Simulation summary

PBEsol run on titanium technetium germanide Ti2Tc5Ge2 [P3m1] finished: bulk elastic modulus = 242 GPa
r2SCAN+rVV10 run on ZnCd3Ge2Si2As8 [P-4] finished: bulk elastic modulus = 69 GPa